Calculated properties

When a (20-1)-oriented surface of strontium rhodium fluoride Sr2RhF8 (space group C2/m) (top layer F, then F and Sr) is calculated with r2SCAN, the Δz of surface F (positive away from the slab center) is 0.10 Å.
When ScSAt (space group Pmmn) is calculated with r2SCAN+rVV10, the calculated monolayer band gap is 1.71 eV and the calculated single-layer band gap including spin-orbit interaction is 1.34 eV.
When a (10-10)-oriented surface of lanthanum aluminum oxide La9Al3O2 (space group P-3m1) (top layer LaAl, then 2 La) is calculated with r2SCAN, the WF is 2.88 eV.
We ran r2SCAN on a (101)-oriented surface of barium aluminum silicide BaAl2Si2 (space group I4/mmm) (top layer half a plane of Ba, then Al) and found that its Δz of surface Ba (positive away from the slab center) is -0.34 Å.
We ran r2SCAN on a (0001)-oriented surface of europium copper zinc phosphide Eu3Cu2Zn2P4 (space group P-3m1) (top layer Zn, then P) and found that its E_surf is 0.61 J m-2.
We ran r2SCAN with HSE06 band edges on a fluorine-on-oxygen substitution (F_O) in barium aluminum oxide Ba3Al4O9 (space group P-1) (2i, frac. coords. 0.04 0.79 0.37, growth conditions minimizing the defect's E_form) (remark: further charges may be stable) and found that its formation energy for EF in the middle of the band gap is -0.67 eV.
We ran r2SCAN on the (130) surface of Sc6AsS4 (space group Cmcm) (ending in half a plane of ScAs over Sc) and found that its half the trace of the surface stress tensor (tensile positive) is 1.6 N/m.
We ran r2SCAN+rVV10 on a (331)-oriented surface of cesium hexachloroiridate (Cs2IrCl6) (space group Fm-3m) (top layer 2 Cl, then CsCl) and found that its Δz of surface Cl (positive away from the slab center) is -0.03 Å.